Calculated properties

a-SiO2 with 4.1 surface OH sites per nm², etch step (*O)SiF3 + HCOOH(g) → *OH + SiF3(OCHO)(g) (HCOOH breaking the last Si-O back bond; once the site has reacted with 2 HF), reacting Si initially has nearest neighbors F at 1.56, 1.57 and 1.57 Å and O at 1.60 Å and loses its bond to the one at 1.60 Å, 1.45 nm² cell | r2SCAN+rVV10 (remark: one patch of a glass that a learned potential made; one site of one small amorphous model; the saddle covers only a later part of the step; the surface is metastable, as it has a lower form; charges from the smooth valence density) | net Bader charge on the Si atom involved in the reaction at the transition state 3.27 e | net Bader charge on the H atom involved in the reaction at the transition state 0.70 e